1. GaCl3 on hydroxylated wz-ZnO(10-10) (3.0 terminal OH, 3.0 bridging OH, 3.0 H2O per nm²), intact molecule, surface coverage 0.75 nm^-2: rev-vdW-DF2//r2SCAN+rVV10 (remark: not checked against measurements; counts from the monomer, though the vapour can be largely dimers; a bond of the surface opens) adsorption energy, defined as E(adsorbate/surface) − E(surface) − E(free adsorbate) -1.77 eV
2. the gas-phase reaction SiH3I → SiH2 + HI: r2SCAN+rVV10//PBE0-D3(BJ) (remark: the same calculation in ωB97M-V missed its lab check on main-group barriers; the saddle lies below the separated products) activation enthalpy at 298 K (one step) 288.0 kJ/mol
3. diamond cubic Si (space group Fd-3m), Ta on Si's site, charge 0, spin 1/2, about D2d symmetry, nucleus: Si with 4 Si at 2.35 to 2.36 Å, 5.98 Å from the atom with the most spin, mean of 8 alike: PBEsol on HSE06 geometries spin-up minus spin-down electron count in the atom's Voronoi cell 0.005 electrons
4. antipolar orthorhombic (Pbca) ZrO2 doped with 3.12 cat.% Zn, charge-compensated by oxygen vacancies on 1.56% of the O sites, zero stress, one Zr31ZnO63 special quasirandom structure (SQS): r2SCAN+rVV10 volume/cation 33.64 Å³
5. gaseous WF4Cl2⁺, doublet, cation of: dichlorotetrafluorotungsten: ωB97X-D3(BJ) q_Hirshfeld(W) 0.99 e, least positive fluorine partial atomic charge (Hirshfeld) -0.10 e, highest q_Hirshfeld among the F atoms -0.07 e, Hirshfeld net atomic charge on each chlorine 0.18 e, W Hirshfeld spin population 0.00, Hirshfeld atomic spin population of each F 0.00
6. all-amorphous HfO2-on-Al2O3 stack, Hf atom (bonded to 5 O at 2.03 to 2.31 Å; 2.1 Å from the defect's centre; 2.8 Å into the amorphous HfO2 from the interface) at an O vacancy (charge -1; spin moment 1 μB; 1.7 Å into the amorphous HfO2 from the interface) in a stack: PBEsol ΔSCF on HSE06 geometries (remark: atoms' shifts narrowly missed their lab check; one small model of the interface; the mean of any spin-split line; includes a wider rearrangement of the stack; the frozen core made Hf's shifts 21% too large in test molecules) Hf 4f core-level shift relative to the same atom in the defect-free structure -1.30 eV
7. the reaction 3 Ir(CH2CHCH2)3(g) + 10 SiH2I2(g) → Ir3Si5(s) + 5 SiI4(g) + 9 CH3CHCH2(g) + 11/2 H2(g): CCSD(T) with measured sublimation enthalpies and rev-vdW-DF2's formation energy of the solid ΔH_r at 298 K -11.45 eV
8. Al (space group No. 225), isolated [111] nanowire with a diameter of 2.1 nm, made, 151-atom repeat unit: r2SCAN N_broken/N_bulk for bonds no longer than 3.38 Å in the ideal cut 13 %, ratio of undercoordinated to total atoms N_uc/N_tot for the ideal bulk truncation 44 %
9. clean Cu(111) surface, Hf(NO3)4 adsorbed, 0.88 nm² of surface per supercell: r2SCAN+rVV10 (remark: the adsorbed molecule has a nearly broken bond) adsorption energy for molecular (undissociated) adsorption, negative if favorable -1.46 eV
10. N at the W(001)/TiN(001) coincidence interface, interfacial solute density of one atom per 0.80 nm², 8:9 surface cells in coincidence at 45°, TiN side strained by -0.2% and -0.2%: r2SCAN (remark: not checked against measurements; an idealized interface, with no sites tried inside the TiN) E_seg^FS, interstitial solute from bulk W to the TiN fracture surface (negative = bound) -0.34 eV
11. wurtzite Al0.83Sc0.17N with Ga on 33.3% of the cation sites, stress-free, one quasi-random Al24Ga16Sc8N48 cell: r2SCAN+rVV10 Q_Bader(Al), mean 2.50 e, Q_Bader(Ga), mean 1.65 e, Q_Bader(Sc), mean 1.89 e, Q_Bader(N), mean -2.11 e
12. second transition state in the aqueous oxidation of the Ge-Ge bond of GeH2(OH)-GeH3 (a cluster model of germanium) by peracetic acid, 3 further explicit waters, etchant at 1 mol/L, multistep oxidation; at this point: Ge-O forms, Ge-Ge breaks, O-O breaks and 4 H transfers: B3LYP-D4/C-PCM Ge–Ge distance to the leaving group 2.579 Å, magnitude of the imaginary wavenumber 497 cm-1
13. low-density a-InGaZnO4 (ρ = 4.75 g/cm³), O atom (neighbours Zn at 2.01 Å (which has 4 O), Ga at 2.02 Å (3 O), In at 2.21 Å (5 O), In at 2.21 Å (4 O); 2.51 Å from the defect) at an O vacancy (charge 0; the missing O was bonded to 2 In and 1 Ga; nearest metals Ga at 1.4 Å, In at 1.7 Å, In at 2.3 Å, Ga at 3.3 Å and Zn at 3.8 Å): HSE06 ΔSCF on r2SCAN geometries (remark: not checked against measurements; a learned potential made the glass) O 1s core-level shift (CLS) from the mean O binding energy in the pristine film -0.04 eV
14. H-terminated Si0.5Ge0.5(100)-(2×1) (one H per dimer atom), surface Si atom (bonded to H and 2 Ge, and to Cl of the adsorbate; 0.8 Å above the adsorbate-free surface's top heavy atom) beside reacted ClF3 (split into Cl (on Si) and 3 × F (on Si)), coverage 0.82 × 10¹⁴ cm⁻²: r2SCAN on r2SCAN+rVV10 geometries (remark: one random arrangement of the alloy; other products may be lower) Q_Bader of Si (ground state) 1.51 e, Q_Bader of Si (final state, incl. core-hole charge) 0.69 e
15. gas-phase dissociative ionization e⁻ + InCpCl2 → InCpCl + Cl⁺ + 2 e⁻: ωB97M-V//ωB97X-D3(BJ) (remark: not checked against measurements) thermochemical threshold E_th(0 K) 16.68 eV
16. the gas-phase reaction MoF6 + cyclo[NHSiH2NHSiH2] → Mo(NHSiH2NHSiH2F)F5, second reactant: a molecular model of a silazane ring of two Si; surface modeled: silicon nitride: ωB97X-D3(BJ) (remark: a structure keeps a stray imaginary mode) reaction entropy ΔS_r (298 K, 1 bar) -133.7 J/(mol K), ΣZPE(products) − ΣZPE(reactants) 7.4 kJ/mol
17. clean Ru(0001) surface, reaction [C5H14NSi]* + Ru(EtCp)2 → EtCp* + [C5H14NSi]Ru(EtCp)* (Ru(EtCp)2 = bis(ethylcyclopentadienyl)ruthenium) at a full inhibitor layer of (dimethylamino)trimethylsilane (bound by SiMe3(NMe2) → SiC5H14N* + ½ H2; 1.9 per nm²), lateral cell area 1.57 nm², under 10 Pa of gas: transition-state theory on rev-vdW-DF2//r2SCAN+rVV10 (remark: not checked against measurements; from a constrained structure, not a true saddle; the final products' energy is unknown; with estimated vibrations) log10(net TOF / s⁻¹) at 150 °C, without competing reactions -54.1, log10(net TOF / s⁻¹) at 250 °C, without competing reactions -44.1, log10(net TOF / s⁻¹) at 350 °C, without competing reactions -37.3
18. CsCl-type RuAl: PBEsol + Boltzmann transport (remark: the same calculation in r2SCAN missed its lab check) electron mean free path λ at 295 K, from the ρλ product and the phonon-limited resistivity 8.57 nm, electronic mean free path at 295 K, weighted by contribution to the current 9.15 nm
19. gas-phase reaction SiH3(SiMe3) → SiH2 + SiHMe3: r2SCAN-D4//PBE0-D3(BJ) enthalpy of reaction at 298 K 244.8 kJ/mol
20. monoclinic P21/c HfO2 with 9.38% cation-site Mn doping and 4.69% of O sites vacant for charge compensation, zero stress, one Hf29Mn3O61 special quasirandom structure (SQS): HSE06 (remark: not checked against measurements) shortest axis of the pseudocubic unit cell 5.143 Å, length of the middle pseudocubic axis 5.144 Å, largest pseudocubic lattice parameter 5.301 Å
21. Pd15P2 (space group R-3), r2SCAN structure: r2SCAN+SOC mean Fermi velocity v_F 4.14 ×10⁵ m/s
22. hydroxylated α-cristobalite SiO2(101) with 4.9 single silanols per nm², reaction O-H* + SiMe3(NC4H8) → O-SiMe3* + pyrrolidine (first ligand exchange), slab model with a 1.63 nm² lateral cell: HSE06-D3(BJ)//r2SCAN+rVV10 (remark: not checked against measurements) adsorption energy before reaction (negative if bound) -1.11 eV, energy of the separated products relative to the separated reactants -0.92 eV, reaction energy at the most stable site found, from separated reactants to separated products -1.02 eV
23. alpha-AlF3 (space group No. 167), Y_Al defect: DD-RSH-CAM highest thermodynamically stable charge state 1 e, minimum stable charge state 0.00 e
24. corundum-type Ga2O3, Zr_Ga defect: r2SCAN with HSE06 band edges + a hydrogenic model with r2SCAN's band mass (remark: less sure for a partly filled d or f shell; the host's gap may be too narrow; this method missed its lab check) transition level ε(+/0) measured from the VBM 4.62 eV, transition level ε(+/0) measured down from the CBM 0.02 eV